DFT results

an O vacancy with added N near the interface of amorphous HfO2 on monolayer WSe2, 2.0 Å into the amorphous HfO2 from interface 1 | HISS (remark: one site in one model; a metastable level in HSE06; includes a wider rearrangement of the stack; the same calculation in HSE06 missed its lab check) | (+1/0) charge transition level above the VBM of monolayer WSe2 0.46 eV